First-principles data

With r2SCAN, we obtain for the (Y$_{\mathrm{Al}}$ + H$_{\mathrm{i}}$) complex in aluminum nitride (charge -1, Cs symmetry, local vibrational mode: the 3rd highest of 3) a proportion of the vibrational mode's kinetic energy localised on the hydrogen of the defect of 0.94 and an angle between the c axis and the displacement of the defect H atom of 7 degrees.
Calculations on solution-phase oxidation of the Si-Si linkage of SiH$_3$-SiH$_3$ (a molecular cluster representing silicon) by HO$_2$⁻ in water (1 M etchant solution, multistep oxidation mechanism, no additional H₂O modeled explicitly) with LC-ωPBE-D3(BJ)/SMD//B3LYP-D4 (remark: this method missed its lab check; with so few waters the separated reactants lie too high, so the etchant seems too reactive) yield a ΔG of the product complex vs. separated reactants (25 °C) of -510.1 kJ/mol.
Calculations on Si on Hf's site next to Si on Hf's site in monoclinic HfO2 [P21/c] (charge +1, C1 symmetry, local vibrational mode: the 2nd highest of 2, mainly a stretch of O-Si) with r2SCAN yield a fraction of the mode's kinetic energy on one O atom 1.66 Å from the defect Si atom of 0.53, an E$_{kin}$(atom)/E$_{kin}$(mode) for the defect Si closer to its nearest O of 0.30, a fraction of the mode's kinetic energy on one O atom 1.67 Å from the defect Si atom of 0.03 and a fraction of the mode's kinetic energy on one O atom 1.71 Å from the defect Si atom of 0.02.
With HSE06 on r²SCAN geometries, we obtain for an O atom (of a hydroxyl; neighbours Ga at 1.86 Å (which has 4 O), Zn at 1.97 Å (4 O); H at 1.018 Å; 1.02 Å from the defect) at interstitial H (charge +1; as a hydroxyl; nearest metals Ga at 2.2 Å, Zn at 2.3 Å, Zn at 2.3 Å, Zn at 2.7 Å and Zn at 2.8 Å) in amorphous multicomponent oxide with In, Ga and Zn cations in a mole ratio of 1:3:6 (remark: such values missed their lab check; a learned potential made the glass; includes a lasting rearrangement of the glass) a C_Q(¹⁷O) of 6.20 MHz and a quadrupole asymmetry parameter η of 0.06.
With r2SCAN, we obtain for Al on Y's site next to a vacancy of O in cubic Y2O3 [Ia-3] (charge +2, on the Y site with 6 O at 2.25 to 2.33 Å, atom: O with 1 Al at 1.85 Å and 3 Y at 2.30 to 2.62 Å, 1.9 Å from the defect) a ground-state Bader charge of O of -1.58 e and an O Bader charge variation ΔQ with respect to the perfect lattice of -0.11 e.
Calculations on an O atom (bonded to 1 Si at 1.59 Å and 1 Hf at 2.03 Å with an angle of 100°; 4.5 Å from the defect's centre; 0.8 Å into the amorphous SiO2 from the interface) at an O vacancy (charge 0; 0.4 Å into the orthorhombic Hf0.5Zr0.5O2 from the interface) in a stack of interface model of orthorhombic Hf$_{0.5}$Zr$_{0.5}$O$_2$(100) on a-SiO$_2$ with PBEsol ΔSCF on HSE06 geometries (remark: atoms' shifts narrowly missed their lab check; one small model of the interface; the alloy is an ordered stand-in) yield an O 1s binding energy shift with respect to the same atom without the defect of -0.02 eV, an initial-state contribution to the O 1s core-level shift relative to the same atom without the defect of -0.02 eV and a final-state (screening) contribution to the O 1s binding energy shift relative to the same atom in the defect-free structure of 0.00 eV.
Calculations on an ordered monolayer of the carboxylic acid C19H38O2 (R-COOH → RCOO* + H*, R = octadecyl, H* on a surface anion) on bare tetragonal SrTiO3(001), TiO2-ended with r²SCAN+rVV10 on rev-vdW-DF2 geometries (remark: not checked against measurements; a small difference, which magnifies errors) yield an energy change per molecule added on taking the packing density from 3.30 to 4.95 per nm² (negative if energy is released) of -2.6 eV.
Calculations on the reaction Co(EtCp)2(g) + 5/3 (CH3)2NNH2(g) → Co(s) + 7 C2H4(g) + 10/3 HCN(g) with ωB97M-V with measured sublimation enthalpies (remark: this method missed its lab check) yield an enthalpy of reaction at 298 K of 5.14 eV.
With transition-state theory on r²SCAN+rVV10, we obtain for the Ni monomer at an A step (square microfacet) on Cu(111) (remark: this method missed its lab check on barriers; the prefactor is assumed, and may be tenfold off) an exchange-mediated step-descent rate per path, 25 °C of 2.3e+06 s⁻¹, an exchange-mediated step-descent rate per path, 100 °C of 3.6e+07 s⁻¹, an exchange-mediated step-descent rate per path, 250 °C of 8.5e+08 s⁻¹ and an exchange-mediated step-descent rate per path, 400 °C of 4.9e+09 s⁻¹.
With optB88-vdW//rev-vdW-DF2, we obtain for the reaction Pt(acac)2(g) + 2 BH3(g) → Pt(s) + 2 BH2OC(CH3)(CHC(CH3)(O))(g) + H2(g) (acac: acetylacetonate) (remark: this method missed its lab check, putting depositions too far uphill) an E$_{elec}$(products) − E$_{elec}$(reactants) of -4.96 eV, a ΔG$_{rxn}$ (200 °C, each gas at 1 bar) of -4.81 eV, a ΔG$_{rxn}$ (300 °C, each gas at 1 bar) of -4.79 eV and a ΔG$_{rxn}$ (400 °C, each gas at 1 bar) of -4.77 eV.
Calculations on CH$_2$CH$_2$OH adsorbed on CH$_2$CHCH$_2$-precovered Ir(111) with 2.9 CH$_2$CHCH$_2$ per nm² (periodic surface cell of 1.03 square nanometres) with rev-vdW-DF2 yield a q$_{Bader}$(ads) of -0.11 e, a Δφ on adsorption of 0.02 eV and a wavenumber of the stiffest harmonic adsorbate mode of 3536 cm-1.
Calculations on O3 adsorbed on hydroxylated monoclinic ZrO2(-111), with 2.3 terminal OH, 2.3 bridging OH and 2.3 H2O per nm² (coverage 0.75 per nm², intact) with RPBE-D3//r²SCAN+rVV10 (remark: not checked against measurements) yield an adsorption energy (negative if bound) of -0.40 eV.
With G0W0@ωB97X-D3(BJ)//ωB97X-D3(BJ), we obtain for gaseous Hf(OtBu)3 (name: tris(tert-butoxo)hafnium) (remark: not checked against measurements) a binding energy of occupied level 13, counted from the highest, with levels of like energy grouped of 18.4 eV, a binding energy of occupied level 14, counted from the highest, with levels of like energy grouped of 22.3 eV, a binding energy of occupied level 15, counted from the highest, with levels of like energy grouped of 24.5 eV, a binding energy of occupied level 16, counted from the highest, with levels of like energy grouped of 29.7 eV and a binding energy of occupied level 17, counted from the highest, with levels of like energy grouped of 39.1 eV.
Calculations on an interstitial O2 molecule in amorphous Ga-Zn oxide (Ga:Zn = 5:1) (at a site beside a void where it rests at charge 0 as a triplet O2 molecule, with O bonded to no metal, and O bonded to no metal) with HSE06 (remark: a learned potential made the glass; not checked against measurements, and a related check on crystals missed; one site in one model) yield an effective U parameter (correlation energy) of 0.37 eV.
With r²SCAN with HSE06 band edges, we obtain for Ta on Al's site in Ga7AlAs8 [F-43m] (an ordered alloy, in the growth that favours it most, with chemical potentials relative to the elements of -0.51 eV for Ta and -0.49 eV for Al) (remark: a lower state may be missing; not checked against measurements) a formation energy (charge -2, Fermi level at VBM) of 6.58 eV.
Calculations on F-substituted anatase TiO$_2$ (I41/amd) ([F] = 9.1×10²⁰ cm⁻³, 1.56% of O sites) (periodic neutral impurities, r2SCAN lattice of the undoped host, spin-orbit coupling neglected) with r2SCAN (remark: not checked against measurements) yield a number of conduction electrons per impurity atom of 1.